Computed values

crystal, space group, functional, formation energy [eV atom⁻¹]
Li2IrF6, P-31m, DFT (r2SCAN), -2.39
orthorhombic molybdenum nickel boride, -, DFT (r2SCAN), -0.50